According to DFT-PBEsol, Mg2Ag2AsP [P4/nmm, No. 129] (superlattice period 2 + 2) has a bulk modulus of 82 GPa.

According to DFT-r2SCAN, Sr2Ag2Pd2ZnGe3 [P-4m2, No. 115] (superlattice period 1 + 1) has an average DOS within approximately ±0.4 eV of the Fermi level of 0.421 states/eV per atom.

At the DFT-PBEsol level, Cu2AlGaS4 [I-4, No. 82] (superlattice period 1 + 1) shows a mean atomic volume of 18 Å^3/atom.

At the mBJ level, K6OS2 [P-3m1, No. 164] shows a conduction-band effective mass of 0.48 mₑ.